Q: What does r2SCAN+U give for Na₂SrPuBr₈ [P2/m]?
A: The ΔE_f is -1.83 eV per atom.